| formula | case | theory | remark | harmonic wavenumber ν̃ of the highest-frequency guest mode in a rigid glass matrix [cm^-1] | guest harm. vib. freq. (2nd highest, glass fixed) [cm^-1] | 3rd highest harmonic frequency of the guest (host atoms fixed) [cm^-1] | 4th highest harmonic vibrational wavenumber of the guest in the rigid glass [cm^-1] | 5th highest harmonic vibrational wavenumber of the guest in the rigid glass [cm^-1] | 6th highest harmonic vibrational wavenumber of the guest in the rigid glass [cm^-1] |
|---|---|---|---|---|---|---|---|---|---|
| a-SiO2 | one H2O molecule, saddle point at a single cell's diffusion bottleneck, in an Si8O8 ring, centered 2.16 Å from the closest atom of the guest-free glass, closest contact d(H–O) = 2.00 Å | r²SCAN+rVV10 | a learned potential made the glass | 3870 | 3760 | 1600 | 500 | 350 | 320 |